Crystal; Case; Theory; Average Bader charge of La [e]
HfO2:La,Nb (6.25 and 6.25 cat%, respectively) in the monoclinic P21/c phase; polar-phase (001) in-plane lattice, ε_∥ = 0%, this phase in its lowest-energy epitaxial orientation, single quasirandom Hf28La2Nb2O64 supercell; r²SCAN+rVV10; 2.13